Computed values

Formula  Symmetry  Case  Theory  WF [eV]
Mg3PtGa3Ge2  P-62m  (10-10) surface, 17.5 Å film  DFT-PBEsol  3.95